Computed values

## MgCdZr2Ni4In2 [Amm2]
DFT (r2SCAN) results
E_f: -0.26 eV per atom

## ordered Sn0.5Ge0.5O2(0 1 0) surface [P2_1/c], 4.7 Å thick film
DFT (PBE) results
electron affinity: 6.22 eV

## FeIr3 [Pm-3m], (111) surface, 6.5 Å film
DFT (PBE) results
remark: doubtful
work function Φ: 5.27 eV

## ScIn2N3(1 0 0) surface [Cmc2_1], 5.3 Å thick film
DFT (r2SCAN) results
electron affinity: 4.20 eV

## MoSeTe [P-3m1], isolated sheet, 3 monolayers
GLLB-SC results
calculated minimum direct band gap: 1.508 eV

## Cs3SbAsI9 [P3m1]
DFT (PBE) results
remark: doubtful
direction-averaged hole mass mh (harmonic mean): 1.423 m_0

## Nb2V2CN3 [Imm2], neutral Nb-on-V antisite, 32-atom cell
DFT (r2SCAN) results
average outward relaxation of the first-neighbor shell around the defect: 0.046 Å
greatest distance moved by any host atom: 0.055 Å

## RbInBr4(0 1 0) surface [P2_1/c], 3.6 Å thick film
HSE06@PBE results
calculated minimum direct band gap: 3.672 eV

## ordered Ge0.5Si0.5C [P3m1], neutral silicon on the germanium site (site 1 of 2), (0001) biaxial strain ε = -1%, 32-atom cell, relative to the pure elements
DFT (r2SCAN) results
remark: doubtful: it includes the strain energy of another functional's geometry
E_form: -1.56 eV

## BiSbTe3, neutral tellurium on the bismuth site in a sheet, calculated in a cell of 20 atoms
DFT (PBE) results
remark: doubtful
work function Φ: 4.76 eV

## alpha-cristobalite SiO2(0 0 1) surface [P4_12_12], 8.6 Å thick film
HSE06@PBE results
VBM depth below vacuum: 9.26 eV
experiment: SiO2 (amorphous): ionisation energy 9.4 eV

## ordered Ge0.3Si0.7 [Cm], gallium atom occupying a silicon lattice site (site 2 of 7), 1 of 21 replaced
PET-OMat-S (machine-learned potential) results
substitution energy E_sub: 0.24 eV

## ordered Sn0.5Ge0.5Se [P2_1/m], isolated sheet, 4 monolayers
rev-vdW-DF2 results
VBM depth below vacuum: 4.88 eV

## MoReS2Te2 [Imm2], neutral sulfur on the molybdenum site, calculated in a cell of 24 atoms
r²SCAN+SOC results
near-Fermi-level density of states (DOS, window half-width ≈ 0.4 eV): 0.387 states/eV per atom

## ordered Cd0.2Zn0.8Se [R3m]
DFT (PBE) results
atomic volume: 24.6 Å³ per atom

## Fe3Co(0 1 0) surface [Immm], 4.0 Å thick film
DFT (r2SCAN) results
total magnetic moment per atom: 2.61 μ_B/atom

## epsilon-Au3In, neutral indium vacancy, 32-atom simulation cell, Au-rich chemical potentials
DFT (LDA) results
remark: doubtful: it includes the strain energy of another functional's geometry
E_form: 1.46 eV

## beta-Si3N4(0001) surface, 5.8 Å thick film
DFT (LDA) results
calculated energy gap: 2.33 eV
experiment: bulk Si3N4 (amorphous): band gap 5.0 eV (298 K)

## Zr2GeSiO8 [P-4m2], Sb substituting for Zr, 1 in 4
DFT (PBEsol) results
total spin magnetic moment of the cell: 1 μ_B
highest spin moment of any atom: 0.214 μ_B

## SnGeSi2O8 [Cmm2], neutral Sn-on-Si antisite (site 2 of 2), 24-atom cell
HSE06@PBE results
calculated widest band gap in the vicinity of the Fermi level: 4.217 eV
calculated E_gap (HOMO-LUMO): 4.217 eV

## IrCoSi2(0 0 1) surface [P2_1], 13.7 Å thick film
DFT (PBEsol) results
specific surface energy: 1.82 J/m^2

## NiAuAg6In4 [Cm]
DFT (PBEsol) results
E_f: -0.05 eV per atom

## Na3BN2 [P2_1/c]
MACE-MPA-0 (machine-learned potential) results
E_f: -0.56 eV per atom

## SnPtS2Se2 [C2/m], isolated sheet, 2 monolayers
SevenNet-0+D3(BJ) (machine-learned potential) results
energy of cleavage: 0.41 J/m^2